Computed values

DFT-r2SCAN predicts that a sheet of Ga6Se5S (remark: doubtful) has an E_vac − E_CBM of 3.6 eV.

DFT-PBEsol gives the (11-20) surface of Cd3Se2Te (P3m1) (8.8 Å film) an E_vac − E_CBM of 4.2 eV.

DFT-r2SCAN predicts that elemental silicon(0 0 1) (9.5 Å thick hydrogen-passivated film) has an E_vac − E_CBM of 3.7 eV.

DFT-PBEsol predicts that the (100) surface of BiInO3 (Pnma) (12.2 Å film) has an E_vac − E_CBM of 4.1 eV.

revPBE+D3(BJ) predicts that the (0 1 0) surface of lautite (CuAsS) (thickness t = 3.8 Å) has an E_vac − E_CBM of 4.8 eV.

DFT-r2SCAN gives a sheet of Al3In2GaSe6 (remark: doubtful) an E_vac − E_CBM of 3.6 eV.

r2SCAN+D3(BJ) predicts that SrBiO2I(1 0 0) (Cmcm) (thickness t = 11.7 Å) has an E_vac − E_CBM of 4.2 eV.

DFT-PBE gives the (11-20) surface of Ga2Al3As4Sb (R3m) (6.2 Å film) an E_vac − E_CBM of 4.8 eV.